DFT results

compound & symmetry & case & method & median energy of optical transitions [eV] \\
\hline
YKS$_{2}$ & No. 164 & lattice fixed to that of KBiS$_{2}$ & M11-L & 5.870 \\
CuLi$_{2}$RbSe$_{2}$ & No. 107 & - & SCAN+rVV10 & 5.930 \\
Al$_{2}$CuNaO$_{4}$ & No. 166 & 2/2 SL & PBEsol & 9.288 \\
NaAgGa2O4 & R-3m & 1 + 1 superlattice & PBEsol & 5.259 \\